Calculated properties

A 2D sheet of TaSnSe4 (+3% uniaxial strain along a shortest lattice vector) was studied in GGA-PBEsol, where its electron work function equals 5.3 eV.